DFT results

r²SCAN gives tetragonal ordered Sn₀.₅Ge₀.₅O₂ (space group I4̄) a modulus of elasticity in shear of 10 GPa and an elastic modulus of 26 GPa.

r²SCAN predicts that EuY2O4 (space group Fd-3m) has a modulus of elasticity in shear of 46 GPa and an elastic modulus of 123 GPa.

GGA-PBEsol gives BaOsSi (space group P4/nmm) a modulus of elasticity in shear of 19 GPa and an elastic modulus of 43 GPa.

r²SCAN predicts that Na2WO4 (space group Fd-3m) has a modulus of elasticity in shear of 34 GPa and an elastic modulus of 86 GPa.

r²SCAN+rVV10 predicts that monoclinic Ag₂MgGeO₄ (space group Pc) has a modulus of elasticity in shear of 20 GPa and an elastic modulus of 56 GPa.

r²SCAN gives orthorhombic MoCoB₂ (space group Pnma) a modulus of elasticity in shear of 167 GPa and an elastic modulus of 424 GPa.

r²SCAN gives tetragonal Be₂PbSiAs₄ (space group I4̄) a modulus of elasticity in shear of 48 GPa and an elastic modulus of 118 GPa.

r²SCAN+rVV10 predicts that cubic Y₃SnC (space group Pm3̄m) has a modulus of elasticity in shear of 69 GPa and an elastic modulus of 165 GPa.

r²SCAN predicts that hexagonal Zr₃Ti₂Ga₃ (space group P6₃/mcm) has a modulus of elasticity in shear of 76 GPa and an elastic modulus of 188 GPa.

r²SCAN+rVV10 gives tetragonal AgCu₂AsTe₄ (space group I4̄2m) a modulus of elasticity in shear of 18 GPa and an elastic modulus of 50 GPa.

r²SCAN gives Cd4ZnS5 (space group Cmc21) a modulus of elasticity in shear of 20 GPa and an elastic modulus of 53 GPa.

r²SCAN predicts that orthorhombic arsenic pentasulfide (As₂S₅) (space group Fdd2) has a modulus of elasticity in shear of 5 GPa and an elastic modulus of 12 GPa.

r²SCAN predicts that TaMn2 (space group P63/mmc) has a modulus of elasticity in shear of 115 GPa and an elastic modulus of 261 GPa.

r²SCAN predicts that Mg3ZnGa3 (space group C2/m) has a modulus of elasticity in shear of 23 GPa and an elastic modulus of 61 GPa.

r²SCAN gives Heusler Co₂TiAl a modulus of elasticity in shear of 122 GPa and an elastic modulus of 297 GPa.

r²SCAN+rVV10 gives orthorhombic silver(I) tetrafluoroborate (AgBF₄) (space group Pnma) a modulus of elasticity in shear of 14 GPa and an elastic modulus of 39 GPa.